Computed values

* amorphous-phase InGaZnO<sub>4</sub>, Zn atom (neighbours O at 1.93, 1.95, 1.98 and 2.03 Å; H at 1.80 Å; nearest metal Ga at 2.74 Å; 1.8 Å from the defect) at interstitial H (charge 0; as H on metal; nearest metals Zn at 1.8 Å, Ga at 2.5 Å, Ga at 2.6 Å, Ga at 2.8 Å and Zn at 2.9 Å): LAK on r2SCAN geometries (remark: a learned potential made the glass; the structure isn't a minimum in HSE06; this form is never the stable one in HSE06) l = 0 component of the spin population in the atom's PAW augmentation sphere -0.011 electrons, p-projected spin density integrated over the atomic PAW sphere -0.001 electrons, on-site d spin population (PAW sphere) 0.073 electrons